DFT results

vdW-DF2 predicts that W(CO)6 on p(2×2)-O/Ir(111), 0.25 ML O in fcc hollows (coverage 0.98 per nm², reacted: split into WC4O4 (on Ir and O) and 2 × CO (on Ir), 2 W-C bonds opened) (remark: not checked against measurements; other products may be lower) has an adsorption energy with surface reaction, referenced to the gas-phase molecule (exothermic negative) of -2.28 eV. r2SCAN with HSE06 band edges predicts that H on O's site in tetragonal PbTiO3 (P4mm) (on the 1b site with 1 Ti neighbours at a mean 1.76 Å, in the growth that favours it most, with chemical potentials relative to the elements of -0.71 eV for H and -2.69 eV for O) (remark: not checked against measurements) has a formation energy at the VBM for charge state +1 of 0.23 eV and an energy of defect formation with the Fermi level at the gap centre of 1.76 eV. r²SCAN predicts that an O atom (bonded to 3 In; 2.61 Å from the defect) at an O vacancy holding two H (charge +2; as one H on metal and a hydroxyl; the missing O was bonded to 2 In and 2 Ga; nearest metals Ga at 1.8 Å, Ga at 2.2 Å, In at 2.4 Å, In at 2.5 Å and Zn at 3.5 Å) in amorphous In-Ga-Zn oxide (In:Ga:Zn = 4:2:3) (remark: such values missed their lab check; a learned potential made the glass) has a C_Q (e²qQ/h) of ¹⁷O of 5.40 MHz and an EFG asymmetry parameter η of 0.20. r2SCAN+rVV10 predicts that Lu/Nb co-doped orthorhombic Pbcn HfO2 with 3.12% Lu and 3.12% Nb on the cation sites (0 GPa, Hf30LuNbO64 quasirandom supercell, single configuration) has a V/N_cation of 36.48 Å^3. LDA on r2SCAN+rVV10 geometries predicts that an isolated slab with 5 metal-atom layers built from bulk P42/nmc ZrO2 in the (101) orientation (indexed with a = 3.6 Å, b = 3.6 Å, c = 5.2 Å, (1×2) surface cell, unpassivated) (remark: not checked against measurements) has a γ_surf (mean of both faces) of 1.40 J/m2, an E − E(bulk monoclinic P21/c) of 451.0 meV per cation, a ΔE_bulk of the parent phase relative to the m-phase (P21/c) of 54.7 meV per cation and a magnitude of the vacuum potential step across the slab of 0.00 eV. CCSD(T)//ωB97X-D3(BJ) gives the gas-phase dissociative electron attachment e⁻ + InH(NH2) → InH + NH2⁻ (remark: not checked against measurements) a 0 K thermochemical threshold energy of 0.89 eV. r2SCAN+rVV10 gives the reaction O-H* + MoOF4 → O-MoOF3* + HF on amorphous HfO2 surface with an OH density of 6.7 nm⁻² (A = 1.19 nm² per cell) (remark: one patch of a glass that a learned potential made; the saddle covers only part of the step) a dTS(H–F) of the bond formed in the reaction of 2.32 Å, a dTS(Mo–O) of the bond formed in the reaction of 1.96 Å, an O–H separation at the saddle point for the bond that breaks of 0.96 Å, a Mo–F separation at the saddle point for the bond that breaks of 1.94 Å, a lower bound on the imaginary frequency along the reaction coordinate at the transition state of 269 cm^-1 and a zero-point energy correction to the transition-state energy relative to the separated reactants of -0.06 eV. r2SCAN + a wind-force scattering model predicts that the jump of one host Si atom into a neighboring Si vacancy in TiSi2 (Fddd) (2.79 Å jump with fractional vector 0.5, -0.18, 0, with a the shortest axis and c the longest) (remark: this method missed its lab check; its sign is often wrong in transition metals) has a K (= Z*w·ρ, j ∥ jump direction, negative along the electron flow) of -274 uOhm cm, an electromigration wind-force coefficient K, Z*_wind × ρ, with j ∥ a (negative = force in the direction of electron flow) of -274 uOhm cm and a wind-force coefficient for electromigration, K = ρZ*_wind, with j ∥ b (negative = force in the direction of electron flow) of -274 uOhm cm. LAK on r2SCAN geometries predicts that an In atom (neighbours O at 2.08, 2.09, 2.16 and 2.16 Å; H at 1.87 Å; nearest metal Ga at 3.17 Å; 1.87 Å from the defect) at an O vacancy holding one H (charge +1; as H on metal; the missing O was bonded to 2 In and 1 Ga; nearest metals In at 2.0 Å, Ga at 2.0 Å, In at 2.1 Å, Ga at 3.0 Å and In at 3.5 Å) in amorphous InGaZnO4 with a low mass density of 5.24 g cm⁻³ (remark: such values missed their lab check, which had only other elements; a learned potential made the glass; the sign means little, as η is near 1) has a ¹¹⁵In quadrupolar coupling constant C_Q of -258 MHz and an EFG asymmetry parameter η of 0.93. r2SCAN+rVV10 with HSE06 band edges gives antimony replacing phosphorus (Sb_P) in As1 In4 P3 (P-43m) (ordered compound, μi set to the pure elements) (remark: not checked against measurements) an energy of defect formation with the Fermi level at the gap centre of 0.57 eV and a thermodynamically stable charge state at EF = E_VBM + Eg/2 of 0.00 e. a collision-limit estimate on r2SCAN-D4//PBE0-D3(BJ) predicts that the gas-phase reaction GaH2(OMe) → GaH2 + OMe (remark: not checked against measurements) has a log₁₀ of the upper-bound high-pressure-limit rate coefficient in s⁻¹ at 200 °C of -22.9, a log₁₀ of the upper-bound high-pressure-limit rate coefficient in s⁻¹ at 300 °C of -15.7 and a log₁₀ of the upper-bound high-pressure-limit rate coefficient in s⁻¹ at 400 °C of -10.8. rev-vdW-DF2 predicts that CH3CH(CH3)CH(CH3)CH3 adsorbed on the Ru(10-15) surface (remark: this method missed its lab check) has an adsorption energy E_ads (negative = bound) of -0.91 eV and a formation energy w.r.t. CH4(g) + H2(g) of 2.26 eV. r²SCAN gives oxygen interstitial (O_i) in a-In-Ga-Zn-O with In:Ga:Zn = 1:4:1 (site relaxing to a peroxide at q = 0, d(O–Ga) = 1.96 Å and d(O–In) = 2.28 Å on the first O, d(O–Ga) = 1.97, 2.11 Å on the second) (remark: a learned potential made the glass; not checked against measurements, and a related check on crystals missed; the RPA puts such levels lower in energy; one site in one model) a transition level (0/-2) below Ec of 0.83 eV. r2SCAN on HSE06 geometries gives nitrogen at an interstitial site (N_i) in corundum (alumina) (charge +2, spin 1/2, about C1 symmetry, nucleus: O with 1 N at 1.37 Å and 3 Al at 1.97 to 2.15 Å, 1.37 Å from the atom with the most spin) (remark: a lower, rearranged state exists; in a test radical the isotropic part was over 25% off the all-electron value) an isotropic ¹⁷O HFCC of -16.5 MHz and an electron–nuclear dipolar coupling constant T for ¹⁷O (A∥ = A_iso + 2T) of -15.0 MHz. r²SCAN predicts that interstitial molecular O2 in amorphous In-Ga-Zn-O with In:Ga:Zn of 3:1:1 (void-adjacent site where it sits as triplet O2 in charge state 0, neither O bonded to a metal) (remark: a learned potential made the glass; not checked against measurements, and a related check on crystals missed; one site in one model) has an effective electron correlation energy (U) of -0.27 eV. harmonic transition-state theory on rev-vdW-DF2 gives SiH3CH3(ads) → SiH2CH3(ads) + H(ads) on the W(110) surface (remark: this method missed its lab check on barriers; it probably has a faster way to split) a log10 of the forward rate coefficient in s⁻¹ at 200 °C of 12.8, a log10 of the forward rate coefficient in s⁻¹ at 300 °C of 12.8, a log10 of the forward rate coefficient in s⁻¹ at 400 °C of 12.8, a log₁₀(k_−1/s⁻¹), reverse step, per site with θ = 1 for each reacting adsorbate, T = 300 °C of 9.8 and a reactive sticking coefficient at 300 °C (log10) of 0.0. r²SCAN predicts that nitrogen replacing oxygen adjacent to sulfur replacing oxygen (N_O–S_O) in alpha-quartz silica (P3221) (charge +1, C1 symmetry, atom: the defect's N, with 1 S and 2 Si as neighbours) has an on-site IFC along the stiffest principal axis (rest of the lattice fixed) of 40.3 eV/Å², a second-largest eigenvalue of the single-atom Hessian (all other atoms frozen) of 26.1 eV/Å² and a self-force constant along the softest principal axis with the rest of the lattice frozen of 6.51 eV/Å². ωB97M-V//ωB97X-D3(BJ) predicts that the gas-phase dissociation GaMe2(NHMe)⁺ → GaMe2⁺ + NHMe (remark: not checked against measurements) has a fragmentation energy at 0 K of 1.67 eV. HSE06-D3(BJ)//r2SCAN+rVV10 predicts that the etch step H(g) → H (on its neighbour Si), with the surface's Si-Si parted (the first reaction of H• near the Si-Si back bond of (*Si)2(*SiCl)SiCl) on Si(100)-(2×1), with one Cl on each dimer atom (1.18 nm² cell) (remark: this method missed its lab check on barriers; a lower path may exist; another bond may react more easily; semilocal DFT tends to lower or remove radicals' barriers; the saddle may be that of another motion) has an energy barrier from the adsorbed state of 0.05 eV, an apparent activation barrier relative to the separated reactants of 0.03 eV, a barrier height for the reverse reaction of 0.94 eV and an effective barrier, defined as the largest rise from any state to a later state of 0.05 eV. HSE06 gives the cross-layer V_Se–Cl_Se complex in freestanding single-layer 2H-WSe2 (remark: a lower bound, as the guest's own compounds aren't counted; not checked against measurements) a formation energy at q = 0 under tungsten-rich conditions with Cl2 gas as the chlorine source of 1.71 eV and a formation energy at q = 0 under selenium-rich conditions with Cl2 gas as the chlorine source of 3.66 eV. r2SCAN+rVV10 gives Ca and Si co-doped wurtzite AlN (16.7% and 16.7% of cation sites, respectively) (stress-free, single Al32Ca8Si8N48 special quasirandom structure, collective polarization reversal through the hexagonal-BN-like intermediate) a transition-state volume per cation of 21.06 Å^3, a c/a ratio at the transition state of 1.276 and a calculated band gap Eg (at the transition state) of 2.63 eV. scalar-relativistic r2SCAN gives an isolated C⁰–Pb⁰ atom pair (energetically most favorable electronic state identified) a HOMO level at 0.2 Å separation of -2.94 eV, a HOMO level at 0.25 Å separation of -3.13 eV, a HOMO level at 0.3 Å separation of -4.31 eV, a HOMO level at 0.35 Å separation of -5.17 eV, a HOMO level at 0.4 Å separation of -5.45 eV and a HOMO level at 0.45 Å separation of -5.92 eV. transition-state theory on rev-vdW-DF2//r2SCAN+rVV10 gives bis(cyclopentadienyl)dihydridomolybdenum adsorbed on a full inhibitor layer of butanethiol (bound by BuSH → C4H9S* + ½ H2; 5.9 per nm²), less one molecule per cell, on bare (110) face of molybdenum (surface cell area 1.54 nm², p = 10 Pa) (remark: not checked against measurements; with estimated vibrations) a log10 of the equilibrium fractional coverage by the intact molecule at 250 °C, ignoring reactions of -9.3. transition-state theory on optB88-vdW//r2SCAN+rVV10 (no better than guessing on published processes) gives the initial uptake of MoO2Cl2 after the inhibitor butanal (100 Pa; a full layer wherever it stays) on clean Mo(110) compared with amorphous HfO2 with an OH density of 6.7 nm⁻² (at 10 Pa precursor) (remark: r2SCAN+rVV10 missed its lab check on sticking probabilities; first steps on ideal surfaces, not a film's selectivity; one patch of a glass that a learned potential made; the limits are for a further step that takes 1 s or no time; this approach missed its lab check on selectivity; uptake on HfO2 is rough; uptake on Mo(110) is rough) a lower limit of log10 r_uptake(Mo(110)) − log10 r_uptake(HfO2) at 550 °C of -11.2 and an upper limit of log10(R_Mo(110)/R_HfO2) for uptake at 550 °C of -9.0.